Computed values

When the protolytic equilibrium [NbF4(OH)(H2O)] ⇌ [NbOF4(H2O)]⁻ + H⁺ in aqueous medium is calculated with ωB97M-V/SMD//B3LYP-D4 with 12 explicit outer waters (remark: this method missed its lab check; the method's mean absolute error on like measurements is 1.6 log units; a species often fell apart among outer waters), the acid dissociation constant (pKa) at 25 °C is -4.4 and the standard Gibbs energy of reaction (Δ_rG°) at 25 °C is -25.4 kJ mol⁻¹.

When the aqueous-phase deprotonation reaction [Cr(OH)(H2O)5]²⁺ → [Cr(OH)2(H2O)4]⁺ + H⁺ is calculated with PBE0-D3(BJ)/SMD//B3LYP-D4 with no outer waters and a literature proton hydration energy (remark: the same calculation in ωB97M-V/SMD missed its lab check; the method's mean absolute error on like measurements is 4.1 log units), the acid dissociation constant (pKa) at 25 °C is 2.3.

When C9H7NO(aq) ⇌ H⁺(aq) + C9H6NO⁻(aq) (ligand, in any protonation state: 8-hydroxyquinolinate) is calculated with r2SCAN-D4/SMD//B3LYP-D4 with no outer waters and a literature proton hydration energy (remark: the same calculation in ωB97M-V/SMD missed its lab check; the method's mean absolute error on like measurements is 3.4 log units), the acid dissociation constant (pKa) at 25 °C is 14.5.

We ran PBE0-D3(BJ)/SMD//B3LYP-D4 with 12 explicit outer waters on the aqueous acid–base equilibrium [Ce(SO4)2(H2O)5] ⇌ [Ce(SO4)2(OH)(H2O)3]⁻ + H⁺ + H2O (ligand, in any protonation state: sulfate) (remark: the same calculation in ωB97M-V/SMD missed its lab check; the method's mean absolute error on like measurements is 2.2 log units) and found that its acid dissociation constant (pKa) at 25 °C is 0.4.

When the solution-phase equilibrium [MoF6(OH)]⁻ ⇄ [MoOF6]²⁻ + H⁺ (solvent: water) is calculated with ωB97M-V/SMD//B3LYP-D4 with no outer waters and a literature proton hydration energy (remark: this method missed its lab check; the method's mean absolute error on like measurements is 4.1 log units), the acid dissociation constant (pKa) at 25 °C is -14.3 and the standard Gibbs energy of reaction (Δ_rG°) at 25 °C is -81.9 kJ mol⁻¹.

We ran r2SCAN-D4/SMD//B3LYP-D4 with no outer waters and a literature proton hydration energy on the aqueous equilibrium [CoCl4(H2O)2]⁻ ⇌ [CoCl4(OH)]²⁻ + H2O + H⁺ (remark: the same calculation in ωB97M-V/SMD missed its lab check; the method's mean absolute error on like measurements is 4.0 log units; a closed shell was kept, though an open one is lower; a structure keeps a stray imaginary mode) and found that its acid dissociation constant (pKa) at 25 °C is 5.1.

We ran ωB97M-V/SMD//B3LYP-D4 with 12 explicit outer waters plus a DLPNO-CCSD(T) correction found without them on the aqueous equilibrium [NbOCl(OH)2(H2O)2] ⇌ [NbOCl(OH)3(H2O)]⁻ + H⁺ (remark: the same calculation in ωB97M-V/SMD missed its lab check; the method's mean absolute error on like measurements is 1.9 log units) and found that its acid dissociation constant (pKa) at 25 °C is 3.2.

When the solution-phase equilibrium [Ge(C6H5O7)(OH)2(H2O)]⁻ ⇄ [Ge(C6H4O7)(OH)2(H2O)]²⁻ + H⁺ (solvent: water) (ligand, in any protonation state: citrate) is calculated with ωB97M-V/SMD//B3LYP-D4 with 12 explicit outer waters (remark: this method missed its lab check; the method's mean absolute error on like measurements is 1.6 log units), the acid dissociation constant (pKa) at 25 °C is 6.3 and the standard Gibbs energy of reaction (Δ_rG°) at 25 °C is 35.8 kJ mol⁻¹.

When the reaction [Ga(C3H3O4)(H2O)5]²⁺ ⇌ [Ga(C3H2O4)(H2O)4]⁺ + H2O + H⁺ in aqueous solution (ligand, in any protonation state: malonate) is calculated with ωB97M-V/SMD//B3LYP-D4 with 12 explicit outer waters (remark: this method missed its lab check; the method's mean absolute error on like measurements is 1.6 log units), the acid dissociation constant (pKa) at 25 °C is -3.2 and the standard Gibbs energy of reaction (Δ_rG°) at 25 °C is -18.2 kJ mol⁻¹.

We ran LC-ωPBE-D3(BJ)/SMD//B3LYP-D4 with no outer waters and a literature proton hydration energy on the acid dissociation [Ti(H3SiO4)(OH)3(H2O)2] ⇌ [TiO(H3SiO4)(OH)2]⁻ + H⁺ + 2 H2O in water (ligand, in any protonation state: silicate) (remark: the same calculation in ωB97M-V/SMD missed its lab check; the method's mean absolute error on like measurements is 4.1 log units) and found that its acid dissociation constant (pKa) at 25 °C is 3.2.

When the aqueous equilibrium [Fe(H2O)6]²⁺ ⇌ [Fe(OH)(H2O)5]⁺ + H⁺ is calculated with ωB97M-V/SMD//B3LYP-D4 with no outer waters and a literature proton hydration energy (remark: this method missed its lab check; the method's mean absolute error on like measurements is 4.1 log units), the acid dissociation constant (pKa) at 25 °C is 6.5 and the standard Gibbs energy of reaction (Δ_rG°) at 25 °C is 36.9 kJ mol⁻¹.

When the aqueous deprotonation reaction [VO(C2H5NO2)(OH)2(H2O)2]⁺ → [VO2(C2H4NO2)(H2O)] + H⁺ + 2 H2O (ligand, in any protonation state: glycinate) is calculated with r2SCAN-D4/SMD//B3LYP-D4 with 12 explicit outer waters (remark: the same calculation in ωB97M-V/SMD missed its lab check; the method's mean absolute error on like measurements is 2.6 log units), the acid dissociation constant (pKa) at 25 °C is -0.4.

When the acid–base equilibrium [In(C2H3N3)(H2O)5]³⁺ ⇌ H⁺ + [In(C2H3N3)(OH)(H2O)4]²⁺ in aqueous medium (ligand, in any protonation state: 1,2,4-triazole) is calculated with ωB97M-V/C-PCM//B3LYP-D4 with no outer waters and a literature proton hydration energy (remark: the same calculation in ωB97M-V/SMD missed its lab check), the acid dissociation constant (pKa) at 25 °C is -8.1.

We ran ωB97M-V/SMD//B3LYP-D4 with 12 explicit outer waters plus a DLPNO-CCSD(T) correction found without them on C4H6NO4⁻ = C4H5NO4²⁻ + H⁺ in water (ligand, in any protonation state: iminodiacetate) (remark: the method's mean absolute error on like measurements is 1.0 log units; a structure keeps a stray imaginary mode) and found that its acid dissociation constant (pKa) at 25 °C is 9.5.

When the aqueous equilibrium [Co(C2O4)(H2O)4] ⇌ [Co(C2O4)(OH)(H2O)3]⁻ + H⁺ (ligand, in any protonation state: oxalate) is calculated with ωB97M-V/SMD//B3LYP-D4 with no outer waters and a literature proton hydration energy (remark: this method missed its lab check; the method's mean absolute error on like measurements is 4.1 log units), the acid dissociation constant (pKa) at 25 °C is 10.4 and the standard Gibbs energy of reaction (Δ_rG°) at 25 °C is 59.5 kJ mol⁻¹.

We ran ωB97M-V/SMD//B3LYP-D4 with 12 explicit outer waters on the aqueous equilibrium [Cu(C4H5O6)(H2O)5]⁺ ⇌ [Cu(C4H4O6)(H2O)3] + 2 H2O + H⁺ (ligand, in any protonation state: L-tartrate) (remark: this method missed its lab check; the method's mean absolute error on like measurements is 1.6 log units) and found that its acid dissociation constant (pKa) at 25 °C is -4.4 and its standard Gibbs energy of reaction (Δ_rG°) at 25 °C is -25.0 kJ mol⁻¹.